First-principles data

compound, space group, case, method, remark, magnetic moment [Bohr magnetons per atom]
NiV2O6, P-1, -, PBEsol, -, 0.2
InCr2FeO4Cl4, -, free-standing 2D crystal, PBEsol, not the ground state, 0.9